Calculated properties

Ba2GaO4 (space group I4/mmm) was studied in SevenNet-0 (machine-learned potential) (remark: without LO-TO splitting), where its maximum zone-center phonon frequency (no LO-TO splitting) equals 449 cm-1.
antifluorite Mg2Si (+2.4% uniaxial strain along [001], other dimensions held) was studied in PBEsol (remark: doubtful: the gap is so narrow that the bands may be crossed or inverted), where its calculated smallest direct gap equals 1.707 eV. In experiments on unstrained Mg2Si (antifluorite, Fm-3m), the smallest direct gap is 2.27 eV (E0 transition at k = 0, tentative assignment, electroreflectance).
Ga3N2As (space group P3m1) was studied in HSE06, where its mean atomic volume equals 14.7 Å³ per atom.
Within PET-OMat-S (machine-learned potential), MgZnSSe (space group P63mc) (at 2 GPa) is found to have a mean phonon thermal conductivity κ_ph at a temperature of 300 K of 11.70 W m⁻¹ K⁻¹, a basal-plane (⊥ c) lattice thermal conductivity at T = 300 K of 13.54 W m⁻¹ K⁻¹, a κ_ph ∥ c at 300 K of 8.035 W m⁻¹ K⁻¹ and a Tr(κ_L)/3 at 300 K with zero isotopic mass variance of 12.21 W m⁻¹ K⁻¹.